First-principles data

| Compound | Symmetry | Theory | Result |
|---|---|---|---|
| Li2PbCeBr8 | P-1 | r²SCAN+SOC | valence-band spin splitting 0.00 meV; coefficient α of the SOC-induced valence-band spin splitting 0.00 eV Å; spin splitting ΔCB 0.00 meV; CB spin-splitting coefficient α 0.00 eV Å |
| lithium hexafluorotitanate | P4_2/mnm, No. 136 | r²SCAN+SOC | valence-band spin splitting 0.00 meV; coefficient α of the SOC-induced valence-band spin splitting 0.00 eV Å; spin splitting ΔCB 0.00 meV; CB spin-splitting coefficient α 0.00 eV Å |
| Cs4TeO5 | I4, No. 79 | r²SCAN+SOC | valence-band spin splitting 0.00 meV; spin splitting ΔCB 0.00 meV |
| K2Pd(SeO4)2 | P-1, No. 2 | r²SCAN+SOC | valence-band spin splitting 0.00 meV; coefficient α of the SOC-induced valence-band spin splitting 0.00 eV Å; spin splitting ΔCB 0.00 meV; CB spin-splitting coefficient α 0.00 eV Å |
| Rb2NaTlP2 | Ibam, No. 72 | r²SCAN+SOC | valence-band spin splitting 0.00 meV; coefficient α of the SOC-induced valence-band spin splitting 0.00 eV Å; spin splitting ΔCB 0.00 meV; CB spin-splitting coefficient α 0.00 eV Å |
| Sr4CaF10 | I4/m, No. 87 | r²SCAN+SOC | valence-band spin splitting 0.00 meV; coefficient α of the SOC-induced valence-band spin splitting 0.00 eV Å; spin splitting ΔCB 0.00 meV; CB spin-splitting coefficient α 0.00 eV Å |
| Cu2MgO4 | Pbcm, No. 57 | r²SCAN+SOC | valence-band spin splitting 0.00 meV; coefficient α of the SOC-induced valence-band spin splitting 0.00 eV Å; spin splitting ΔCB 0.00 meV; CB spin-splitting coefficient α 0.00 eV Å |
| KBrF | I4/mmm | r²SCAN+SOC | valence-band spin splitting 0.00 meV; coefficient α of the SOC-induced valence-band spin splitting 0.00 eV Å; spin splitting ΔCB 0.00 meV; CB spin-splitting coefficient α 0.00 eV Å |
| CdSbI | P21/m | r²SCAN+SOC | valence-band spin splitting 0.00 meV; coefficient α of the SOC-induced valence-band spin splitting 0.00 eV Å; spin splitting ΔCB 0.00 meV; CB spin-splitting coefficient α 0.00 eV Å |
| GaTaOBr4 | C2 | r²SCAN+SOC | valence-band spin splitting 0.00 meV; coefficient α of the SOC-induced valence-band spin splitting 0.14 eV Å; spin splitting ΔCB 3 meV |
| KCoZnH6 | P312, No. 149 | r²SCAN+SOC | valence-band spin splitting 38 meV; spin splitting ΔCB 16 meV |
| C9H23N3Si | P-1, No. 2 | r²SCAN+SOC | valence-band spin splitting 0.00 meV; coefficient α of the SOC-induced valence-band spin splitting 0.00 eV Å; spin splitting ΔCB 0.00 meV; CB spin-splitting coefficient α 0.00 eV Å |